Calculated properties

PBEsol gives Ba2SrMgS4 [Cmmm] an energy of formation of -1.83 eV/atom.

optB88-vdW predicts that AlAsSiSe [P3m1] has an energy of formation of -0.46 eV/atom.

MS1 predicts that β-NbNO has an energy of formation of -1.82 eV/atom.

HSE06 predicts that RbCl₂ [I4/mmm] has an energy of formation of -1.40 eV/atom.

PET-OMat-S (machine-learned potential) gives WCu2 [I4/mmm] an energy of formation of 0.26 eV/atom.

r²SCAN+D3(BJ) predicts that Sr₄AgAs [P2/m] has an energy of formation of -0.54 eV/atom.

PET-OMat-S (machine-learned potential) gives K₂PbCl₆ [P3̄m1] an energy of formation of -1.44 eV/atom.

WC gives MgAg₂SiSe₂S₂ [Pc] (remark: doubtful: it includes the strain energy of another functional's geometry) an energy of formation of -0.57 eV/atom.

HSE06 gives KBaOH [P4/nmm] (remark: doubtful: it includes the strain energy of another functional's geometry) an energy of formation of -1.15 eV/atom.

r2SCAN predicts that BaN₃Cl [P2₁/m] has an energy of formation of -1.08 eV/atom.

r2SCAN predicts that CoMnO3 [R3] (remark: doubtful) has an energy of formation of -1.73 eV/atom.

BLYP predicts that ScZnAsO [R3̄m] has an energy of formation of -1.80 eV/atom.

BLYP predicts that LaZnInGa₂ [Imm2] has an energy of formation of -0.39 eV/atom.

HSE06 predicts that MgCd₂Te₃ [Cmc2₁] has an energy of formation of -0.75 eV/atom.

vdW-DF-cx predicts that MgSc3C [Pm-3m] has an energy of formation of -0.37 eV/atom.

SevenNet-l3i5 (machine-learned potential) gives W₃Ru [Pm3̄m] an energy of formation of 0.18 eV/atom.

SCAN+rVV10 gives In₄AlSb₅ [I4̄] (remark: doubtful: it includes the strain energy of another functional's geometry) an energy of formation of -0.16 eV/atom.

BEEF-vdW gives CaLa3Fe4C4 [I4mm] an energy of formation of -0.15 eV/atom.

PBEsol predicts that Rb₂SeCl₄Br₂ [I4/mmm] has an energy of formation of -1.17 eV/atom.

LDA gives La₃YIn₂Se₃S₃ [Cm] (remark: doubtful: it includes the strain energy of another functional's geometry) an energy of formation of -1.56 eV/atom.

RPA@r²SCAN predicts that CsIrO₂ [R3̄m] has an energy of formation of -0.97 eV/atom.

LDA gives Mn₆N [P3̄1m] an energy of formation of -0.27 eV/atom.

MACE-MPA-0 (machine-learned potential) gives PdAu₂Cu₉ [P3̄m1] an energy of formation of -0.06 eV/atom.

mBEEF gives In₂GaAsSb₂ [P3m1] an energy of formation of -0.23 eV/atom.